We ran PET-OMat-S (machine-learned potential) on RbHf2PCl6 [P4/mmm] and found that its mean atomic volume is 26 Å³ per atom.
When fluorite-type LuH2 (-0.5% biaxial strain in the (111) plane) is calculated with WC, the DOS near EF (about ±0.2 eV) is 0.192 states/eV per atom and the average vF is 7.188 10⁵ m/s.
We ran PET-MAD-S 1.6 (machine-learned potential) on AlTi6SiC4 [P-6m2, hexagonal] and found that its mean atomic volume is 12 Å³ per atom.
We ran HSE06 on an ultrathin sheet of ordered Hf0.5Zr0.25Ti0.25NBr (+2.25% biaxial strain in its plane) and found that its calculated Eg is 2.3 eV.
When SiO2 [Ima2, orthorhombic] (+2% biaxial strain in the (001) plane) is calculated with WC (remark: doubtful), the mh* (harmonic average over directions) is 4.195 m₀.
When Al3CuNiIr [Cmcm, orthorhombic] is calculated with SevenNet-0 (machine-learned potential), the enthalpy of formation is -0.6 eV/atom.
Experimentally, unstrained Nb2O5 (amorphous) has a band gap of 3.4 eV. We ran HSE06@PBE on R-Nb2O5 (+1% biaxial strain in the (001) plane) (remark: doubtful: the result may owe much to the strain of another method's geometry) and found that its calculated Eg is 4.3 eV.
We ran PBE+U on BiMn3Li2O8 [R-3m, rhombohedral] and found that its enthalpy of formation is -1.9 eV/atom.